Computed values

compound & space group & theory & result \\
\hline
GaAlBP3 & C222_1 & r2SCAN & orientationally averaged effective hole mass (harmonic average) 0.322 mₑ \\
ScAs3Se4Te2 & Cm & mTASK & orientationally averaged effective hole mass (harmonic average) 0.388 mₑ \\
MgCdSeS & Pc & PBEsol & orientationally averaged effective hole mass (harmonic average) 0.485 mₑ; isotropic shear modulus μ (Hill approximation) 16.00 GPa; Hill-averaged Young's modulus 43.19 GPa; highest zone-center phonon frequency of the computed cell 331.9 1/cm; MgCdSe2–MgCdS2 mixing energy (Pc endmembers as reference) 23.51 meV per atom; νH 0.349 \\
ordered KI0.5Br1.5 & C2/m & HSE06 & orientationally averaged effective hole mass (harmonic average) 2.690 mₑ; highest zone-center phonon frequency of the computed cell 182.1 1/cm; KBr2–KI2 mixing energy (C2/m endmembers as reference) -76.62 meV per atom \\